Q: What does rev-vdW-DF2 give for the reaction HfH(cyclo[CCHCHCHCH])Cl* → HfHCl* + cyclo[CCHCHCHCH]* on Hf/N-terminated HfN(100) (remark: DFT didn't follow the whole path)?
A: The Hf–C distance in the transition state, breaking bond is 4.24 Å, the magnitude of the TS imaginary frequency with the slab atoms held fixed is 47 1/cm, the Bader charge on the adsorbate in the transition state (net) is -1.57 e and the ZPE correction to the forward barrier is -0.10 eV.